Calculated properties

PBEsol on HSE06 geometries run on a-Al₂O₃-coated a-In₃GaZn₂O₈, In vacancy with added 2 H (charge +1; 1.5 Å into the amorphous In3GaZn2O8 from the interface; nearest its centre are Zn at 1.3 Å, O at 1.3 Å and H at 1.6 Å) in a stack (remark: atoms' shifts narrowly missed their lab check; one small model of the interface; includes a wider rearrangement of the stack) finished: defect-induced initial-state In 3d core-level shift for one atom 2.9 Å from the defect center = 0.29 eV, defect-induced initial-state O 1s core-level shift for one atom 3.0 Å from the defect center = 0.38 eV, defect-induced initial-state Al 2p core-level shift for one atom 3.1 Å from the defect center = 0.31 eV, defect-induced initial-state In 3d core-level shift for one atom 3.4 Å from the defect center = 0.27 eV, defect-induced initial-state O 1s core-level shift for one atom 3.7 Å from the defect center = 0.21 eV, defect-induced initial-state O 1s core-level shift for one atom 3.8 Å from the defect center = -0.32 eV
PBEsol on HSE06 geometries run on a-HfO₂-coated a-InGa₃Zn₂O₈, Ga vacancy with added 2 H (charge -1; 2.9 Å into the amorphous InGa3Zn2O8 from the interface; nearest its centre are H at 1.0 Å, H at 1.1 Å and O at 1.7 Å) in a stack (remark: atoms' shifts narrowly missed their lab check; one small model of the interface; includes a wider rearrangement of the stack) finished: defect-induced initial-state In 3d core-level shift for one atom 2.9 Å from the defect center = -0.04 eV, defect-induced initial-state Zn 2p core-level shift for one atom 2.9 Å from the defect center = -0.69 eV, defect-induced initial-state O 1s core-level shift for one atom 3.1 Å from the defect center = 0.48 eV, defect-induced initial-state Ga 2p core-level shift for one atom 3.1 Å from the defect center = -0.29 eV, defect-induced initial-state Hf 4f core-level shift for one atom 3.4 Å from the defect center = 0.33 eV, defect-induced initial-state In 3d binding-energy shift for one atom 3.5 Å from the defect center (lower-valued of 2 site types at that distance) = -0.39 eV